First-principles data

| crystal | space group | system | functional | remark | result |
|---|---|---|---|---|---|
| N diffusion along the coincidence interface of Rh(111) with Ta-terminated WC-type TaN(0001) | - | matched at 16:13 surface cells, rotated by 13.9°, TaN strained by 1.5% and 1.5% | GGA-PBEsol | the same calculation in r2SCAN missed its lab check; an idealized interface | relative energy of substitutional N, referenced to the most stable N state there 1.15 eV; relative stability of the N interstitial (energy above the lowest-energy N state there) 0.00 eV |
| Cl on O's site in amorphous In2O3 | - | - | HSE06 (relaxed in HSE06) | a learned potential made the glass; not checked against measurements; the sites that gave a value needn't be typical | width (standard deviation) of the distribution over sites of V_O filling energies (from half a molecule of Cl2, charge going from +2 to +1, E_F = E_CBM) 0.19 eV |
| cubic O3SrTi | - | Pb replacing Ti | DD-RSH-CAM | this charge state isn't settled | nearest-neighbour Pb–O distance, charge state -2 2.28 Å; Pb displacement from the ideal lattice site, charge state -2 0.21 Å |
| TiN | Fm-3m | Nb migration by the interstitial mechanism | PBEsol on r2SCAN geometries | not checked against measurements; a lower path may be missing | activation energy for migration in three dimensions 2.15 eV; solution energy at the highest saddle point, relative to bulk Nb 12.17 eV |
| amorphous In-Ga-Zn-O (In:Ga:Zn = 5:1:6) | - | In atom (bonded to 5 O; 3.48 Å from the defect) at interstitial H (charge -1; as a hydroxyl; nearest metals Zn at 2.3 Å, Zn at 2.6 Å, In at 2.7 Å, In at 2.9 Å and In at 2.9 Å) | r²SCAN | not checked against measurements; a learned potential made the glass; it may ionize in a larger cell; metals trap two of the electrons, and in HSE06 such forms are almost never as stable as charge +1; includes a lasting rearrangement of the glass; without the cell's charged background, about 0.2 eV higher per unit of positive charge; with the core hole its sign may differ | initial-state In 1s core-level binding energy shift relative to the In average in the defect-free film 0.04 eV; In 1s binding energy shift in the initial-state approximation, relative to the same atom without the defect 0.08 eV |
| rs-AlN with 4.17 cation% Sr and 4.17 cation% Hf | - | 0 GPa, Al44Sr2Hf2N48 quasirandom supercell, single configuration | HSE06 on r2SCAN+rVV10 geometries | this method missed its lab check | computed E_gap (counting any defect levels) 4.08 eV |
| 3C-CSi | - | P replacing Si next to a C monovacancy, 3C polytype, charge 0, spin 1/2, about Cs symmetry, nucleus: C with 4 Si at 1.88 to 1.91 Å, 4.79 Å from the atom with the most spin, mean of 2 alike | r2SCAN on HSE06 geometries | in a test radical the isotropic part was over 25% off the all-electron value | ¹³C Fermi contact term a 36.8 MHz; dipolar part of the ¹³C hyperfine interaction, (A∥ − A_iso)/2 2.89 MHz |
| Al,H-codoped t-ZrO2 (P42/nmc) with 6.25% Al on the cation sublattice and 3.12% H on the anion sublattice | - | 0 GPa, Zr30Al2O62H2 quasirandom supercell, single configuration | r²SCAN | not checked against measurements | shortest lattice parameter of the pseudocubic cell 5.073 Å; median of the three pseudocubic lattice parameters 5.074 Å; longest pseudocubic lattice parameter 5.231 Å |
| the reaction Co(CO)3(NO)(g) + 2 SiH4(g) → CoSi2(s) + 3 CO(g) + 3 H2(g) + 1/2 N2(g) + H2O(g) | - | - | RPBE//rev-vdW-DF2 | this method missed its lab check, putting depositions too far uphill | reaction energy (electronic) -1.02 eV; Gibbs free energy change at 200 °C for gaseous reactants and products each at 1 bar -3.76 eV; Gibbs free energy change at 300 °C for gaseous reactants and products each at 1 bar -4.30 eV; Gibbs free energy change at 400 °C for gaseous reactants and products each at 1 bar -4.85 eV |
| β-Ga2O3 | - | Ca replacing Ga next to the Li interstitial, charge +1, spin 1/2, on the Ga site with 6 O at a mean 2.00 Å, about C1 symmetry, nucleus: O with 3 Ga at 1.84 to 1.97 Å, 2.78 Å from the atom with the most spin | PBEsol on HSE06 geometries | - | isotropic ¹⁷O HFCC -11.8 MHz; axial component of the ¹⁷O hyperfine tensor, (A∥ − A_iso)/2 -18.8 MHz; ¹⁷O quadrupolar coupling constant C_Q 3.16 MHz; spin density integrated over the atom's Voronoi cell 0.119 electrons |
| amorphous ZnSnO3 | - | reaction Sn-O + H2O → Sn-OH + H-O of one molecule with one Sn-O bond, at one 2.29 Å bond picked for a low product, with the attacked Sn bonded to 6 O, and the leaving O to 2 Zn and 2 Sn at angles of 97°, 102° and 133° to the bond, before the molecule comes | r2SCAN+rVV10 | a learned potential made the glass | atoms-in-molecules (AIM) charge on the Sn undergoing attack 2.55 e; Bader charge of the leaving oxygen -1.26 e |
| an interstitial O2 molecule in amorphous Ga-Zn oxide (Ga:Zn = 1:2) | - | mean over sites beside voids, Fermi level at the conduction band minimum, against O2 gas | HSE | a learned potential made the glass; not checked against measurements, and a related check on crystals missed; without dispersion | E_form, charge state 0 0.52 eV; E_form, charge state -1 -0.22 eV; E_form, charge state -2 -0.89 eV |
| isolated slab with 6 metal-atom layers built from bulk antipolar Pbca HfO2 in the (001) orientation | - | indices based on a 10.0 × 5.2 × 5.0 Å cell, adsorbate-free, 1 Ti on the Hf sublattice per 52 Å² cell, dopants in the second cation plane from the surface | LDA on r2SCAN+rVV10 geometries | not checked against measurements | solution energy with chemical potentials set by rutile TiO2 and m-HfO2 0.303 eV per Ti; E_vac offset change vs. undoped film (dopant-side face − far face) -0.18 eV |
| α-cristobalite SiO2(101) with 4.9 single silanols per nm² | - | band of the symmetric C-H stretch of CH3 bonded to N (5 modes per cell) at the reacting site after the step Hf-O-H* + Zr(NMe2)4 → Hf-O-Zr(NMe2)3* + HNMe2 (earlier: HfCl4 binds at O-H and loses Cl as HCl, then H2O replaces the grafted group's Cl with OH, releasing HCl (three times)), 1.6 nm² cell | r2SCAN+rVV10 | such values missed their lab check in r2SCAN+rVV10; the product may have lower forms | intensity-weighted band center in the harmonic approximation 2936 cm⁻¹; anharmonic frequency (Morse estimate) 2803 cm⁻¹; harmonic wavenumber after deuteration (H → D) 2109 cm⁻¹ |
| c-Si | - | Ga on a lattice site next to Se on a lattice site, charge 0, spin 1/2, about C3v symmetry, nucleus: Si with 4 Si at 2.36 Å, 5.83 Å from the atom with the most spin, mean of 6 alike | PBEsol on HSE06 geometries | probably depends on the cell's size | spin density integrated over the atom's Voronoi cell 0.007 electrons |
| elementary step MoO2F2* → MoOF2* + O* on C2H5-covered Mo(110) with 3.6 preadsorbed C2H5 per nm² | - | A = 1.12 nm² | rev-vdW-DF2 | this method missed its lab check on clean surfaces' barriers; the layer rearranges into a higher form than its reference, and a lower one may exist | forward activation barrier from the adsorbed reactant 0.29 eV; transition-state energy referenced to the vapor-phase reactant -3.63 eV |
| the reaction Ti(N(CH3)2)3Cp(g) + 4 SiH3Cl(g) → TiSi2(s) + CpH(g) + 3 CH3NCH2(g) + 2 SiCl2(g) + 7 H2(g) | - | - | optB88-vdW//rev-vdW-DF2 | this method missed its lab check, putting depositions too far uphill | reaction energy (electronic) 7.03 eV; Gibbs free energy change at 200 °C for gaseous reactants and products each at 1 bar 1.18 eV; Gibbs free energy change at 300 °C for gaseous reactants and products each at 1 bar 0.12 eV; Gibbs free energy change at 400 °C for gaseous reactants and products each at 1 bar -0.94 eV |
| AbC AcB-stacked ZrSSe on ZrS2, with ZrSSe ordered S-Zr-Se from the bottom | - | anion positions in capital letters, lowest plane first, strained to remove the lattice mismatch | HSE06 on r2SCAN+rVV10 geometries | not checked against measurements | VBM at Γ relative to the vacuum level above -6.410 eV; VBM weight on layer 1 from the bottom 0.00 %; VBM weight on layer 2 from the bottom 100 %; conduction band edge at M with respect to the vacuum level above the slab -5.093 eV; layer-projected weight of the conduction band minimum (CBM) on layer 1 from the bottom 83 %; layer-projected weight of the conduction band minimum (CBM) on layer 2 from the bottom 17 % |
| 4-atom Pd cluster on the bare NiAl(110) surface | - | most stable structure located, not reacted with the substrate | RPBE | the same calculation in r2SCAN+rVV10 missed its lab check; a larger cell may hold a lower, longer shape; this method wrongly makes the bulk metal magnetic | excess energy per atom relative to the bulk metal -0.18 eV |
| O vacancy capturing one H in amorphous In-Ga-O (In:Ga = 2:1) | - | site-averaged | DD-PBE0 + transition-state theory with r2SCAN prefactors | a learned potential made the glass; not checked against measurements; in r2SCAN it would probably ionise first at some sites | log10 of the hop rate (s⁻¹) for the lowest-barrier jump of metal-bound H to form a hydroxyl, charge state +1, 100 °C -2.3; log10 of the hop rate (s⁻¹) for the lowest-barrier jump of metal-bound H to form a hydroxyl, charge state +1, 250 °C 2.1 |
| S monomer on bare InAs(110) | - | - | HSE06+D3(BJ)//r2SCAN+rVV10 | not checked against measurements | E_ads (vs. isolated atom, negative = bound) -3.141 eV |
| aqueous Ga-N scission with HF2⁻ as the etching species (Ga(OH)2(H2O)-NHGa(OH)2(H2O) cluster for GaN) | - | 3 additional explicit waters, etchant concentration 1 mol/L, via initial coordination of the entering group to the metal | LC-ωPBE-D3(BJ)/SMD//B3LYP-D4 | this method missed its lab check; the change with temperature is unreliable; the metal has fewer neighbors than in many solids, so may react far more easily than its film; the metal may hold too few waters; ωB97M-V's barriers on metals are below measured ones; forms with a further bridge, which can be much lower, were left out | log10 of the Eyring rate constant per bond (s⁻¹) at 80 °C and 1 M etchant 4.3 |
| clean Cu(110) | - | ordered monolayer of the thiol C10H5F17S (R-SH → RS* + ½ H2, R = 1H,1H,2H,2H-perfluorodecyl), 2.79 molecules per square nanometre, with 1 in the computational cell | r2SCAN+rVV10 on rev-vdW-DF2 geometries | not checked against measurements; without the metal adatoms that real thiolates bind; a thicker slab binds a little more weakly | ΔE_rxn per molecule (vs uncoated surface + gas, negative if favourable) -2.65 eV |
| a-InZnO (In:Zn = 1:3) | - | Zn atom (neighbours O at 1.93, 1.94 and 1.96 Å; H at 1.68 Å; nearest metal Zn at 2.70 Å; 1.68 Å from the defect) at interstitial H (charge -1; as H on metal; nearest metals Zn at 1.7 Å, In at 1.9 Å, Zn at 2.2 Å, In at 2.5 Å and Zn at 2.9 Å) | HSE06 ΔSCF on r2SCAN geometries | not checked against measurements; a learned potential made the glass; usually not the lowest form at this charge; without the cell's charged background, about 0.2 eV higher per unit of positive charge | Zn 2p core-level binding energy shift relative to the Zn average in the defect-free film -0.12 eV |
| rutile O2Sn | - | Co replacing Sn, charge 0, spin 1/2, about D2h symmetry, nucleus: Sn with 6 O at 2.04 to 2.11 Å, 3.66 Å from the atom with the most spin, mean of 4 alike | r2SCAN on HSE06 geometries | - | spin density integrated over the atom's Voronoi cell -0.001 electrons |
| gaseous LiCp | - | name: (cyclopentadienyl)lithium | binary-encounter-Bethe (BEB) theory on G0W0 levels//ωB97X-D3(BJ) | not checked against measurements | 70 eV total electron ionisation (EI) cross-section 14.6 Å²; 100 eV total electron ionisation (EI) cross-section 13.9 Å²; 200 eV total electron ionisation (EI) cross-section 10.7 Å²; 500 eV total electron ionisation (EI) cross-section 6.18 Å²; 1000 eV total electron ionisation (EI) cross-section 3.72 Å² |
| SiH4 on Si-terminated TaSi2(10-12) with a preadsorbed N(CH3)2 density of 3.9 × 10¹⁴ cm⁻² | - | A = 1.53 nm² | RPBE//rev-vdW-DF2 | the same calculation in rev-vdW-DF2 missed its lab check on clean surfaces; the layer rearranges into a higher form than its reference, and a lower one may exist | E_ads (negative if bound) 0.58 eV |
| interphase-boundary diffusion of W along coincidence-matched Ru(0001)/Ti-terminated TiN(111) | - | 16:13 surface unit cells, twist angle 13.9°, in-plane strain in TiN of 0.3% and 0.3% | GGA-PBEsol | the same calculation in r2SCAN missed its lab check; an idealized interface | segregation energy referenced to the solute's lowest-energy site in bulk Ru (negative values favor segregation) -0.11 eV |
| CHCHCH on Si-terminated Mo5Si3(110) | - | - | rev-vdW-DF2 | - | nearest-neighbour C_ads–Si_surf distance 1.87 Å; nearest-neighbour C_ads–Mo_surf distance 2.36 Å; d_C–H of the adsorbed species 1.09 Å; d_C–C of the adsorbed species 1.41 Å |
| corundum (Al2O3) | - | As replacing Al, spin magnetic moments of 1 and 0 μB in charge states -3 and -4, respectively, metastable in charge state -3 | HSE06 + one-dimensional multiphonon theory | one charge is never the lowest (negative U); an unsure charge correction; the carrier changes its orbital on the way; other routes probably dominate; the repulsion is overstated; such values missed their lab check badly, and real capture can be far faster | σ_n (direct multiphonon, 300 K, q = -3) 1.3e-23 cm²; σ_n (direct multiphonon, 450 K, q = -3) 9.5e-23 cm²; C_n (300 K, direct multiphonon capture, defect charge q = -3 before capture) 2.4e-16 cm³/s; thermal activation energy of σ_n near 300 K, electron capture at q = -3 0.14 eV |
| SrZrO3 perovskite with 1 Sr on Zr sites and 1 oxygen vacancy per 8 f.u. | - | stress-free P1 cell, most stable ordering found, pseudocubic frame with a ≤ b ≤ c | r2SCAN+rVV10 | not checked against measurements; includes local shifts around the defects | average polar shift of Zr in the a direction 0.061 Å; average b-axis polar displacement of zirconium atoms 0.016 Å; mean Zr polar displacement ⟨u_c⟩ 0.035 Å |
| HfSiO4 glass | - | reaction Hf-O + H2S → Hf-SH + H-O of one molecule with one Hf-O bond, one typical bond, r = 2.02 Å, θ(Hf–O–Hf) = 113°/147° to it, nearest neighbors of attacked Hf: 6 O, of leaving O: 3 Hf | r2SCAN+rVV10 | not checked against measurements; a learned potential made the glass; other bonds change too; the search is unsure in glasses with a metal; includes a lasting rearrangement of the glass | energy of the molecular precursor state relative to the gas-phase molecule plus the empty glass 0.50 eV |